Computed values

r²SCAN predicts that an In atom (bonded to 5 O; 2.67 Å from the defect) at interstitial H (charge -1; as a hydroxyl; nearest metals Zn at 2.4 Å, In at 2.7 Å, Zn at 2.8 Å, In at 2.9 Å and In at 2.9 Å) in amorphous InGaZnO4 of low density (5.24 g/cm³) (remark: not checked against measurements; a learned potential made the glass; it may ionize in a larger cell; metals trap two of the electrons, and in HSE06 such forms are almost never as stable as charge +1; without the cell's charged background, about 0.2 eV higher per unit of positive charge; with the core hole its sign may differ) has an initial-state In 1s core-level binding energy shift relative to the In average in the defect-free film of 0.14 eV and an initial-state In 1s core-level binding energy shift relative to the same atom in the defect-free structure of 0.17 eV.